Simulation summary

We ran RPBE//rev-vdW-DF2 on SiH3SiH2SiH2 adsorbed on Ni/Si-terminated NiSi(111) precovered with 1.9 acac per nm² (1.54 nm² cell, acac: acetylacetonate) (remark: the same calculation in rev-vdW-DF2 missed its lab check on clean surfaces; the clean surface's cell may differ in width) and found that its change in adsorption energy from the clean surface (positive if weaker) is 0.31 eV.
When SiH3SiHSiH3 adsorbed on Si-terminated CoSi2(111) with 4.0 Cp groups per nm² adsorbed beforehand (surface cell area 1.49 nm²) is calculated with r2SCAN+rVV10//rev-vdW-DF2 (remark: the same calculation in rev-vdW-DF2 missed its lab check on clean surfaces; a bond is so stretched that an adsorbate may be little more than its pieces; the layer rearranges into a higher form than its reference, and a lower one may exist; an adsorbed state may be short-lived; the layer has a lower arrangement that the search missed; the clean surface was searched harder than the layer; the clean surface's cell may differ in width), the change in adsorption energy from the clean surface (positive if weaker) is 2.01 eV.
We ran r2SCAN+rVV10//rev-vdW-DF2 on HCO on Mo(321) precovered with 1.2 ethylbenzene molecules per nm² (1.67 nm² cell, PhEt: ethylbenzene) (remark: the same calculation in rev-vdW-DF2 missed its lab check on clean surfaces; the clean surface's cell may differ in width) and found that its change in adsorption energy from the clean surface (positive if weaker) is 0.03 eV.
When RhCl3(ads) on (Al,Rh)-terminated RhAl(110) with Cl preadsorbed at 5.9 nm⁻² (surface cell area 1.01 nm²) is calculated with RPBE//rev-vdW-DF2 (remark: the same calculation in rev-vdW-DF2 missed its lab check on clean surfaces; an adsorbed state may be short-lived; it may split as it lands), the change in adsorption energy from the clean surface (positive if weaker) is 1.83 eV.
When COOH adsorbed on Ru(10-15) precovered with 1.2 dmbd per nm² (1.69 nm² cell, dmbd: 2,3-dimethylbutadiene) is calculated with r2SCAN+rVV10//rev-vdW-DF2 (remark: the same calculation in rev-vdW-DF2 missed its lab check on clean surfaces; the clean surface's cell may differ in width), the change in adsorption energy from the clean surface (positive if weaker) is -0.08 eV.
We ran optB88-vdW//rev-vdW-DF2 on CH3 on Cp-precovered Ir(111) (1.9 Cp/nm²) (surface cell area 1.61 nm²) (remark: the same calculation in rev-vdW-DF2 missed its lab check on clean surfaces; the layer has a lower arrangement that the search missed; the clean surface's cell may differ in width) and found that its change in adsorption energy from the clean surface (positive if weaker) is 0.06 eV.
When AlH(CH3)2* on Al-terminated RuAl(100) at a preadsorbed EtCp coverage of 2.5 nm⁻² (surface cell area 1.61 nm²) is calculated with rev-vdW-DF2 (remark: this method missed its lab check on clean surfaces; the layer rearranges into a higher form than its reference, and a lower one may exist; the search may have missed a lower arrangement of the layer; the clean surface's cell may differ in width), the change in adsorption energy from the clean surface (positive if weaker) is 0.77 eV.
We ran RPBE//rev-vdW-DF2 on Pt(CH2CHCH2)2 adsorbed on Si-terminated PtSi(011) (axes b < a < c) carrying 17.7 preadsorbed Pt per nm² (surface cell area 1.58 nm²) (remark: the same calculation in rev-vdW-DF2 missed its lab check on clean surfaces; the surface itself rearranges; it binds differently on the clean surface) and found that its change in adsorption energy from the clean surface (positive if weaker) is 0.90 eV.
When I adsorbed on the Rh(111) surface with 1.9 preadsorbed EtCp ligands per nm² (surface cell area 1.57 nm²) is calculated with RPBE//rev-vdW-DF2 (remark: the same calculation in rev-vdW-DF2 missed its lab check on clean surfaces; the clean surface's cell may differ in width), the change in adsorption energy from the clean surface (positive if weaker) is 0.11 eV.
When AlH3(N(CH3)3) adsorbed on Al-terminated θ-CuAl2(001) precovered with 2.2 hfac per nm² (1.83 nm² cell, hfac: hexafluoroacetylacetonate) is calculated with RPBE//rev-vdW-DF2 (remark: the same calculation in rev-vdW-DF2 missed its lab check on clean surfaces; the surface itself rearranges; the layer rearranges into a lower form than its reference; the layer has a lower arrangement that the search missed; the search may have missed a lower arrangement of the layer; the clean surface's cell may differ in width), the change in adsorption energy from the clean surface (positive if weaker) is 0.67 eV.
When H2 adsorbed on Si-terminated Mo3Si(110) precovered with 14.8 Si per nm² (1.35 nm² cell) is calculated with optB88-vdW//rev-vdW-DF2 (remark: the same calculation in rev-vdW-DF2 missed its lab check on clean surfaces; the layer has a lower arrangement that the search missed; it binds differently on the clean surface), the change in adsorption energy from the clean surface (positive if weaker) is 0.23 eV.
When MoI4 on Si-terminated tetragonal MoSi2(112) in the presence of preadsorbed chlorine (8.1 × 10¹⁴ atoms/cm²) (surface cell area 1.24 nm²) is calculated with RPBE//rev-vdW-DF2 (remark: the same calculation in rev-vdW-DF2 missed its lab check on clean surfaces; the surface itself rearranges; it may split as it lands; an adsorbed state may be short-lived; the layer has a lower arrangement that the search missed; may include a further rebuilding of the surface; it binds differently on the clean surface), the change in adsorption energy from the clean surface (positive if weaker) is 1.94 eV.
When Si2H6 on Co/Si-terminated CoSi(100) with 13.7 preadsorbed Si atoms per nm² (surface cell area 1.17 nm²) is calculated with optB88-vdW//rev-vdW-DF2 (remark: the same calculation in rev-vdW-DF2 missed its lab check on clean surfaces; an adsorbed state may be short-lived; it may split as it lands; it binds differently on the clean surface), the change in adsorption energy from the clean surface (positive if weaker) is 1.57 eV.
We ran optB88-vdW//rev-vdW-DF2 on Ti(N(CH3)2)3Cp adsorbed on Si-terminated C54-TiSi2(111) precovered with 7.7 CH3 per nm² (surface cell area 1.82 nm²) (remark: the same calculation in rev-vdW-DF2 missed its lab check on clean surfaces; it binds differently on the clean surface) and found that its change in adsorption energy from the clean surface (positive if weaker) is 0.48 eV.
When SiHI2 adsorbed on Si-terminated IrSi(011) (axes b < a < c) precovered with 2.5 CH2CHCH2 per nm² (surface cell area 1.57 nm²) is calculated with RPBE//rev-vdW-DF2 (remark: the same calculation in rev-vdW-DF2 missed its lab check on clean surfaces; the layer rearranges into a higher form than its reference, and a lower one may exist; an adsorbed state may be short-lived), the change in adsorption energy from the clean surface (positive if weaker) is 0.69 eV.
We ran rev-vdW-DF2 on AlH3(N(CH3)3) adsorbed on Al/Ni-terminated NiAl(110) precovered with 3.0 Me-amd per nm² (1.64 nm² cell, Me-amd: N,N'-dimethylacetamidinate) (remark: this method missed its lab check on clean surfaces; the clean surface's cell may differ in width; it binds differently on the clean surface) and found that its change in adsorption energy from the clean surface (positive if weaker) is 1.53 eV.
We ran optB88-vdW//rev-vdW-DF2 on SiH4 adsorbed on Si-terminated MnP-structured RhSi(011) (b < a < c) precovered with 10.1 F nm⁻² (surface cell area 1.58 nm²) (remark: the same calculation in rev-vdW-DF2 missed its lab check on clean surfaces; the surface itself rearranges; the layer rearranges into a lower form than its reference; an adsorbed state may be short-lived; it may split as it lands; may include a further rebuilding of the surface; it binds differently on the clean surface) and found that its change in adsorption energy from the clean surface (positive if weaker) is -0.24 eV.
We ran optB88-vdW//rev-vdW-DF2 on Al(CH3)3/I-covered γ-TiAl(110) (Al-terminated, 6.6 I/nm²) (surface cell area 1.37 nm²) (remark: the same calculation in rev-vdW-DF2 missed its lab check on clean surfaces; the surface itself rearranges; an adsorbed state may be short-lived; may include a further rebuilding of the surface; it binds differently on the clean surface) and found that its change in adsorption energy from the clean surface (positive if weaker) is 0.28 eV.